Calculated properties

ordered Hf₀.₅Zr₀.₅O₂ [Cmmm], Si replacing O, 4g site, 1 × Hf + 2 × Zr at avg. 2.10 Å by DD-RSH-CAM => distance from the Si atom to its nearest neighbour, Hf (charge -2) 2.50 Å, displacement of the Si atom from the lattice site (charge -2) 1.25 Å, distance from the Si atom to its nearest neighbour, Hf (charge -3) 2.52 Å, displacement of the Si atom from the lattice site (charge -3) 1.33 Å, distance from the Si atom to its nearest neighbour, Hf (charge -4) 2.48 Å, displacement of the Si atom from the lattice site (charge -4) 1.39 Å
alpha-quartz SiO2 [P3221], C on O's site next to C on Si's site, charge -1, spin 1/2, about C1 symmetry, nucleus: O with 2 Si at 1.58 to 1.65 Å, 2.66 Å from the atom with the most spin by r2SCAN on HSE06 geometries (remark: this charge is never the stable one) => quadrupole coupling eQVzz/h of ¹⁷O -5.63 MHz, net spin on the atom (in its Voronoi cell) 0.017 electrons